Calculated properties

## interstitial chlorine in amorphous indium zinc oxide (In:Zn = 2:1), Fermi level at the conduction band edge, relative to ½Cl2
r2SCAN results
remark: a learned potential made the glass; not checked against measurements
standard deviation of the formation energy over sites, charge state -1: 0.25 eV

## O vacancy in amorphous In2O3 (in cells of 150 atoms), Fermi level at the conduction band edge, relative to ½O2
DD-PBE0 results
remark: a learned potential made the glass; not checked against measurements; some of its traps are shallow in r2SCAN, and may ionise in a larger cell
standard deviation of the formation energy over sites, charge state 0: 0.46 eV

## O vacancy capturing one H in amorphous Sn-Zn-O (Sn:Zn = 2:1), EF = EC, with ½O2 and ½H2 as reference states
HSE06 results
remark: a learned potential made the glass; not checked against measurements; some of its traps are shallow in r2SCAN, and may ionise in a larger cell; at some sites another trap is over 1 eV lower
standard deviation of the formation energy over sites, charge state -1: 0.71 eV

## interstitial Cl in amorphous In-Ga-Zn oxide (In:Ga:Zn = 1:1:4), Fermi level at the conduction band minimum, against ½Cl2
HISS results
remark: a learned potential made the glass; not checked against measurements
standard deviation of the formation energy over sites, charge state -1: 0.33 eV

## an O vacancy in amorphous SnO2, Fermi level at the conduction band minimum, against ½O2
r2SCAN results
remark: a learned potential made the glass; not checked against measurements
standard deviation of the formation energy over sites, charge state +2: 0.57 eV

## O vacancy in amorphous Al–Sn–Zn–O with a cation ratio Al:Sn:Zn of 1:2:4, Fermi level at the conduction band edge, relative to ½O2
HISS results
remark: a learned potential made the glass; not checked against measurements
standard deviation of the formation energy over sites, charge state +2: 0.85 eV
standard deviation of the formation energy over sites, charge state 0: 0.43 eV

## V_O in amorphous In-Ti-O (In:Ti = 5:1 at. ratio), Fermi level at the conduction band edge, relative to ½O2
r2SCAN results
remark: a learned potential made the glass; not checked against measurements; single trapped electrons weren't searched, and may be lower in hybrids
standard deviation of the formation energy over sites, charge state +2: 0.49 eV

## N occupying the oxygen site in amorphous 4:1:1 In-Ga-Zn oxide, EF = EC, with ½N2 and ½O2 as reference states
HSE06 results
remark: a learned potential made the glass; not checked against measurements, and a related check on crystals missed
standard deviation of the formation energy over sites, charge state +1: 0.40 eV

## interstitial Cl in amorphous Ga-Zn oxide (Ga:Zn = 1:1), Fermi level at the conduction band minimum, against ½Cl2
HISS results
remark: a learned potential made the glass; not checked against measurements
standard deviation of the formation energy over sites, charge state -1: 0.61 eV

## O vacancy in amorphous In–Sn–Zn–O with a cation ratio In:Sn:Zn of 1:1:1, Fermi level at the conduction band edge, relative to ½O2
r2SCAN results
remark: a learned potential made the glass; not checked against measurements; some of its traps are shallow in r2SCAN, and may ionise in a larger cell
standard deviation of the formation energy over sites, charge state 0: 0.39 eV

## an O vacancy holding one H in amorphous Sn-Zn oxide (Sn:Zn = 1:1), Fermi level at the conduction band minimum, against ½O2 and ½H2
HSE06 results
remark: a learned potential made the glass; not checked against measurements; some of its traps are shallow in r2SCAN, and may ionise in a larger cell
standard deviation of the formation energy over sites, charge state -1: 0.48 eV

## H at an interstitial site in amorphous In-Ga-Zn oxide (In:Ga:Zn = 5:1:6 at. ratio), Fermi level at the conduction band edge, relative to ½H2
HSE06 results
remark: a learned potential made the glass; not checked against measurements
standard deviation of the formation energy over sites, charge state +1: 0.20 eV

## an O vacancy in amorphous In-Ga-Sn-Zn oxide (In:Ga:Sn:Zn = 2:1:1:2), Fermi level at the conduction band minimum, against ½O2
DD-PBE0 results
remark: a learned potential made the glass; not checked against measurements; some of its traps are shallow in r2SCAN, and may ionise in a larger cell
standard deviation of the formation energy over sites, charge state 0: 0.44 eV